When the Pb<sub>Ag</sub> defect in chalcopyrite-type silver iron sulfide (1 in 16) is calculated with vdW-DF-cx, the theoretical energy separation between the highest filled and lowest empty states is 0.000 eV.

We ran HSE06 hybrid DFT on As substituting for Te (next to 1 Cd, 3 Pb and 2 Sn) in Pb2CdSnTe4 [P2/m] (12.5% As) and found that its theoretical energy separation between the highest filled and lowest empty states is 0.000 eV.

When Er substituting for Y in scheelite-type YVO4 [I41/a] (1 in 8) is calculated with HSEsol, the theoretical energy separation between the highest filled and lowest empty states is 4.317 eV, the total spin moment per cell is 3 μ_B and the largest local spin magnetic moment μ<sub>spin</sub> is 2.976 μ_B.

When the Pd<sub>Ge</sub> defect (site 2 of 2) in 4H-germanium (1 in 32) is calculated with HSE06 hybrid DFT, the theoretical energy separation between the highest filled and lowest empty states is 0.000 eV.

We ran DFT-LDA on Cu2 S2 Si1 Te2 Zn1 [Fmm2, No. 42] and found that its theoretical energy separation between the highest filled and lowest empty states is 0.000 eV.

We ran DFT (PBEsol) on the neutral V<sub>In</sub> defect (site 5 of 6) in As2 In3 P1 [Cm, No. 8] (36-atom cell) (remark: doubtful: the moment doesn't fit the electron count, so bands are partly filled on this k-mesh) and found that its theoretical energy separation between the highest filled and lowest empty states is 0.000 eV.

When the neutral V<sub>N</sub> defect (site 2 of 4) in ordered Sc<sub>0.5</sub>Al<sub>0.5</sub>N [P2/m, No. 10] (48-atom cell) is calculated with HSE06 hybrid DFT, the theoretical energy separation between the highest filled and lowest empty states is 0.000 eV.

We ran HSE06 hybrid DFT on In7P2As2Sb3 [R3m] and found that its theoretical energy separation between the highest filled and lowest empty states is 0.000 eV.

When the Cd<sub>Ga</sub> defect (site 4 of 4) in ordered GaAs<sub>0.5</sub>Sb<sub>0.5</sub> [P1, No. 1] (1 in 16) is calculated with r2SCAN meta-GGA, the theoretical energy separation between the highest filled and lowest empty states is 0.000 eV.

When the Cr<sub>Bi</sub> defect in trirutile MgBi<sub>2</sub>O<sub>6</sub> (1 in 8) is calculated with DFT (PBEsol), the theoretical energy separation between the highest filled and lowest empty states is 0.000 eV.

When a neutral Ba-on-La antisite in BaLaAgS3 [C2/m] (36-atom cell) is calculated with HSE06 hybrid DFT, the theoretical energy separation between the highest filled and lowest empty states is 0.000 eV.

When the neutral V<sub>P</sub> defect (site 2 of 5) in Al1 As1 B5 P5 [Pm, No. 6] (24-atom cell) is calculated with vdW-DF2, the theoretical energy separation between the highest filled and lowest empty states is 0.000 eV.